Computed values

La$_3$ZrZn$_4$ (P4/mmm, tetragonal) was studied in DFT (r2SCAN), where its elastic stiffness C11 equals 66.8 GPa, its elastic stiffness C12 equals 45.9 GPa, its elastic stiffness C13 equals 54.5 GPa, its elastic stiffness C33 equals 79.3 GPa, its elastic stiffness C44 equals 35.2 GPa and its elastic stiffness C66 equals 42.1 GPa.
Within DFT (r2SCAN), BaAgAu$_2$Zn (I$\bar{4}$m2, tetragonal) is found to have an atomic volume of 23.7 Å3/atom.
Within DFT (r2SCAN), Ag$_4$Au$_2$Ga (Cmmm, orthorhombic) is found to have a worst-axis ρ$_{0λ}$ of 21.1 ×10⁻¹⁶ Ω m².
AgHgPS4 (Pc) was studied in DFT (r2SCAN), where its energy separation between the two highest valence bands equals 0.29 eV.
Within DFT (r2SCAN), Sc$_2$IrAl$_3$ (P6$_3$/mmc, hexagonal) is found to have a spectral reflectance R(λ) at 450 nm of 46 %, a spectral reflectance R(λ) at 550 nm of 56 %, a spectral reflectance R(λ) at 633 nm of 56 % and a spectral reflectance R(λ) at 650 nm of 57 %.
Within DFT (r2SCAN), VFe$_6$Al$_5$ (C2/m, monoclinic) is found to have a mean atoms-in-molecules (AIM) charge on V of 0.93 e, a mean atoms-in-molecules (AIM) charge on Fe of -1.51 e and a mean atoms-in-molecules (AIM) charge on Al of 1.63 e.
Ba3Al10GeO20 (C2/m) was studied in hybrid DFT (HSE06), where its calculated E$_g$^dir equals 6.38 eV and its bandgap calculated with spin–orbit coupling (SOC) equals 6.27 eV.
Zr3Zn3Al (Imm2) was studied in DFT (r2SCAN), where its mean atoms-in-molecules (AIM) charge on Zr equals 1.12 e, its mean atoms-in-molecules (AIM) charge on Zn equals -1.18 e and its mean atoms-in-molecules (AIM) charge on Al equals 0.20 e.